TM predicts that HgMoIr2 in #123 has a volume of 15.8 Å³ per atom.
HSE gives Sc8Pt4Cu2ZnCd in #10 (ε_biax = -2.4% in the (001) plane) a volume of 17.7 Å³ per atom.
GGA-PBEsol gives InAl5SbAs5 in #156 (under an applied pressure of 4 GPa) a volume of 23.4 Å³ per atom.
r²SCAN predicts that FePt3Ni2 in #1 (P1 ordered phase) has a volume of 13.5 Å³ per atom.
MACE-MPA-0 (machine-learned potential) predicts that TiNb4 in Fmmm has a volume of 18.0 Å³ per atom.
GGA-PBEsol gives LaPt4Al2 in I4/mmm a volume of 17.1 Å³ per atom.
GGA-PBEsol predicts that UNiSn5 in #123 has a volume of 22.2 Å³ per atom.
PET-OMAD-S+D3(BJ) (machine-learned potential) gives ordered WS1.5Se0.5 in #160 (R3m chemical order, 20% hetero-pairs) a volume of 17.0 Å³ per atom.
GGA-PBEsol gives Hf2RuGe2 in #127 a volume of 16.7 Å³ per atom.
GGA-PBEsol gives ordered Hg0.6Zn0.4Se in #8 (+3% axial strain in the [100] direction) a volume of 26.4 Å³ per atom.
EAM (force field) gives Cu4CoAl5 in #123 a volume of 13.8 Å³ per atom.
r2SCAN+D3(BJ) predicts that SrBi2S4 in R3m (R3m order with 20% unlike pairs) has a volume of 26.0 Å³ per atom.
PET-OMat-S (machine-learned potential) gives Sc3CoRh2Pt6 in #12 (ε_biax = -1.2% in the (001) plane) a volume of 15.3 Å³ per atom.
GFN1-xTB (tight binding) predicts that Ge3Si6C5 in R3m (remark: doubtful: it relaxed to a cell whose proportions differ from the given one's by over 8%) has a volume of 14.2 Å³ per atom.
HSE predicts that Ni5In3 in #65 has a volume of 13.9 Å³ per atom.
MACE-MPA-0 (machine-learned potential) gives Mg2CuHg3O6 in C2/m a volume of 13.8 Å³ per atom.